{"formula": "TiCo6Si6", "sg": "#191", "xc": "DFT-PBEsol", "formation energy [eV/atom]": -0.67}